At the r2SCAN on HSE06 geometries level, interstitial Hf in monoclinic HfO2 [P21/c] (charge -1, spin 1/2, about C1 symmetry, nucleus: Hf with 7 O at 2.04 to 2.25 Å, 5.16 Å from the atom with the most spin) (remark: hardly checked against measurements for such a metal; the orbital term is left out, and may be large; the isotropic part lacks core polarization) shows an isotropic hyperfine coupling constant of ¹⁷⁷Hf of 19.4 MHz and a dipolar ¹⁷⁷Hf hyperfine coupling constant T (A∥ = a_iso + 2T) of 0.41 MHz.